Simulation summary

HSE06 on r2SCAN geometries run on low-density amorphous InGaZnO₄ (5.24 g/cm³), O atom (neighbours Ga at 1.83 Å (which has 4 O), Ga at 1.88 Å (3 O), In at 2.09 Å (5 O); 3.16 Å from the defect) at an O vacancy (charge +1; the missing O was bonded to 2 Ga and 2 Zn; nearest metals Ga at 1.7 Å, Zn at 2.1 Å, Zn at 2.3 Å, Ga at 2.6 Å and Zn at 3.5 Å) (remark: a learned potential made the glass; the structure isn't a minimum in HSE06; this form is never the stable one in HSE06) finished: net s spin on the atom (in its PAW sphere) = 0.004 electrons, net p spin on the atom (in its PAW sphere) = 0.039 electrons